compound & space group & case & method & remark & result \\
\hline
gaseous BrF2 & - & name: bromine difluoride & ωB97X-D3(BJ) & - & ω_harm (mode 1 of 3, numbered by increasing wavenumber) 179 1/cm; ω_harm (mode 2 of 3, numbered by increasing wavenumber) 552 1/cm; ω_harm (mode 3 of 3, numbered by increasing wavenumber) 584 1/cm \\
amorphous InGaZnO_x (In/Ga/Zn molar ratio 1/1/2) & - & In atom (bonded to 5 O and 1 H; to 6 O without the defect; 1.88 Å from the defect) at interstitial H (charge -1; as H on metal; nearest metals Ga at 1.7 Å, In at 1.9 Å, Zn at 2.7 Å, In at 3.1 Å and Zn at 3.2 Å) & LAK on r2SCAN geometries & such values missed their lab check, which had only other elements; a learned potential made the glass; usually not the lowest form at this charge & quadrupole coupling constant C_Q of ¹¹⁵In -214 MHz \\
first transition state in the aqueous cleavage of the Si-O bond of Si(CH2SiH3)(OH)2-OSiH3 (a cluster model of a low-k film or a silane's monolayer) by HF with H3O⁺ & - & 3 further explicit waters, etchant at 1 mol/L, its parts already together, associative path; at this point: Si-F forms and 3 H transfers & ωB97M-V/SMD//B3LYP-D4 & - & WBI of the Si–O bond to the leaving group 0.74; IAO atomic charge at the Si centre 1.81 e; leaving-oxygen IAO charge -1.01 e; forming-bond Si–F Wiberg index 0.21 \\
(110) surface of ZnF₂ & - & reaction Zn* + NH3(g) → Zn(NH3)* at a top Zn atom (originally bonded to 5 F), simulation cell with a 1.65 nm² cross-section parallel to the surface & r2SCAN+rVV10 & not checked against measurements & ΔE_rxn for the ligand-uptake step -1.64 eV \\
Ru_6 on clean α-MoO₃(010) & - & unreacted with the surface & HSE06+D3(BJ)//r2SCAN+rVV10 & the same calculation in r2SCAN+rVV10 missed its lab check; the program warned about an electronic state & energy of the heaped or upright form less the flat-lying form 0.21 eV \\
an isolated pair of neutral S and Cs atoms & - & lowest electronic state found, relative to the separate atoms & scalar-relativistic MP2 & not checked against measurements & potential energy of interaction with the atoms 0.9 Å apart 247.0 eV; potential energy of interaction with the atoms 1 Å apart 170.2 eV; potential energy of interaction with the atoms 1.1 Å apart 117.7 eV; potential energy of interaction with the atoms 1.2 Å apart 80.75 eV; potential energy of interaction with the atoms 1.3 Å apart 54.25 eV; potential energy of interaction with the atoms 1.4 Å apart 36.10 eV \\
amorphous form of In₂O₃ & - & O vacancy (charge +1; the missing O was bonded to 4 In; nearest metals In at 2.0 Å, In at 2.2 Å, In at 2.3 Å, In at 2.7 Å and In at 3.4 Å) & HSE06 on r2SCAN geometries & not checked against measurements; a learned potential made the glass; it may ionize in a larger cell; this form is never the stable one in HSE06 & standard deviation of the full EPR spectrum due to In, Ga and H hyperfine splittings 216.1 mT; root-mean-square width of the entire electron spin resonance spectrum arising from indium, gallium and hydrogen hyperfine interactions (neglecting the nucleus that broadens it most) 98.8 mT; participation ratio (PR) of the spin density as a fraction of a roughly 180-atom cell 0.072 \\
amorphous Zn₂SiO₄ network & - & reaction Zn-O + H2O → Zn-OH + H-O of one molecule with one Zn-O bond, single representative site, r(Zn–O) = 1.9 Å, 4 O on the attacked Zn, 1 Si + 2 Zn on the leaving O, angles to the bond 113°/119° & PBE0-D3(BJ) on r2SCAN+rVV10 geometries & a learned potential made the glass; the attacked bond doesn't fully break & theoretical cell bandgap at the Γ point after the reaction 4.48 eV \\
Si(100)-2×1:H, with a single H on every dimer atom & - & reaction H2 → H* + H* (opening one of the surface's Si-Si bonds), cell footprint 1.18 nm² & rev-vdW-DF2//r2SCAN+rVV10 & not checked against measurements & ΔEr for forming the adsorbed products from the non-interacting reactants -0.17 eV \\
a-SiO₂ with 4.1 F/nm² & - & reaction F* + SiMe3(NMe2) → NMe2* + SiMe3F (SiMe3(NMe2) = (dimethylamino)trimethylsilane), cell footprint 1.45 nm² & r2SCAN+rVV10 & not checked against measurements; one patch of a glass that a learned potential made; the slab has a lower form & ΔEr for forming the adsorbed products from the non-interacting reactants -1.00 eV; reaction energy to the fully separated products, referenced to the separated reactants -0.54 eV; energy cost of desorbing the volatile by-product 0.46 eV \\
amorphous InGaZnO_x (In/Ga/Zn molar ratio 1/4/1) & - & In atom (with a share of the trapped electrons; neighbours O at 2.13, 2.17, 2.20 and 2.63 Å; nearest metal In at 2.92 Å; 4.36 Å from the defect) at interstitial H (charge -1; as a hydroxyl; nearest metals Ga at 2.4 Å, Zn at 2.6 Å, In at 2.8 Å, In at 2.9 Å and Ga at 3.2 Å) & HSE06 on r2SCAN geometries & such values missed their lab check, which had only other elements; a learned potential made the glass; metals trap two of the electrons, and in HSE06 such forms are almost never as stable as charge +1 & quadrupole coupling constant C_Q of ¹¹⁵In -288 MHz; EFG asymmetry parameter η 0.56 \\
amorphous InGaZnO4 of low density (5.24 g/cm³) & - & Zn atom (bonded to 4 O; 2.96 Å from the defect) at interstitial H (charge -1; as H on metal; nearest metals Ga at 1.5 Å, Ga at 2.8 Å, Zn at 3.0 Å, Ga at 3.1 Å and Zn at 3.7 Å) & DFT (r2SCAN) & not checked against measurements; a learned potential made the glass; usually not the lowest form at this charge; without the cell's charged background, about 0.2 eV higher per unit of positive charge; with the core hole its sign may differ & initial-state zinc 1s core-electron binding energy minus its mean value in the film without defects -0.03 eV; change in the atom's initial-state Zn 1s binding energy on introducing the defect 0.18 eV \\
amorphous indium gallium oxide with an atomic In:Ga ratio of 1:5 & - & Ga atom (neighbours O at 1.81, 1.86, 1.87 and 1.89 Å; nearest metal Ga at 2.89 Å; 4.01 Å from the defect) at an O vacancy (charge +1; the missing O was bonded to 3 Ga; nearest metals Ga at 1.2 Å, Ga at 1.8 Å, Ga at 3.3 Å, Ga at 3.6 Å and Ga at 3.6 Å) & LAK on r2SCAN geometries & a learned potential made the glass; this form is never the stable one in HSE06 & s-like net spin within the atom's PAW radius 0.020 electrons; p-projected spin density integrated over the atomic PAW sphere 0.018 electrons; atomic d spin population ρd within the PAW radius 0.001 electrons \\
polar orthorhombic (Pca21) Hf0.5Zr0.5O2 & - & (101) film at -3% biaxial strain, one quasi-random Hf16Zr16O64 cell & r2SCAN+rVV10 & not checked against measurements & theoretical energy band gap 4.64 eV \\
wurtzite GaN & P6₃mc, No. 186 & Ni at an interstitial site, charge +2, spin 1, about C3v symmetry, nucleus: Ga with 4 N at 1.91 to 2.01 Å and 1 Ni at 2.63 Å, 2.63 Å from the atom with the most spin, mean of 3 alike & PBEsol on HSE06 geometries & the sign means little, as η is near 1 & ⁶⁹Ga quadrupole coupling constant 22.1 MHz \\
TiN & Fm3̄m, No. 225 & [011]-oriented step edge on the (100) face, single-height unreconstructed steps separated by 7.4 Å terraces on (5 1̄ 1), edge termination ranked second in stability by PBEsol at the centre of the chemical potential window, lowest coordination number 3 on Ti, 0.5 N atoms missing per period with respect to bulk and terraces & DFT-PBEsol & the same calculation in r2SCAN+rVV10 missed its lab check & formation energy per step period at the center of the chemical potential range bounded by the pure elements 1390 meV; step line energy at the midpoint of the chemical potential range bounded by the pure elements 466.8 meV/Å; titanium-rich step-edge formation energy per repeat (μ_Ti at its pure-element value) 418 meV; nitrogen-rich step-edge formation energy per repeat (μ_N at its pure-element value) 2362 meV \\